Compound	Symmetry	Functional	Shear modulus [GPa]	Young's modulus [GPa]
Zn4Te3Se	Pmn21	r²SCAN	26	67
chalcopyrite BeSiAs2	-	r²SCAN	64	153
Ti8C5	R-3m	r²SCAN	122	298
Ni2CaNaN2	P4_2/nnm	r²SCAN	51	130
CoZr2N	Cmcm	r²SCAN	45	124
Cr6CN3	R3	GGA-PBEsol	140	366
V5NbMg10O16	Cm	r2SCAN+U	120	292
Bi2Fe3O7	P21	r2SCAN+rVV10	37	93